Computed values

tetragonal WO3 (P4/ncc), neutral O vacancy (next to 2 W), 32-atom cell / B3LYP (remark: doubtful) / calculated widest gap near the Fermi level 1.650 eV / net spin moment of the cell 0.000 μB [experiment: WO3 (P21/c): band gap 2.7 eV (n-type)]
platinum diselenide, Hf atom occupying a Pt lattice site in a sheet, 1/12 substitution / LDA / calculated widest gap near the Fermi level 0.993 eV / calculated gap between filled and empty levels 0.993 eV